DD-PBE0 on HSE06 geometries predicts that Si on the La site complexed with N on the O site (Si_La–N_O) in hexagonal La₂O₃ (charge +1, spin 1/2, on the O site with 6 La at a mean 2.73 Å, about Cs symmetry) (remark: this charge is never the stable one) has a net spin on all the La atoms of 0.05 electrons, a net spin on all the N atoms of 0.88 electrons, a net spin on all the O atoms of 0.07 electrons and a net spin on all the Si atoms of 0.00 electrons.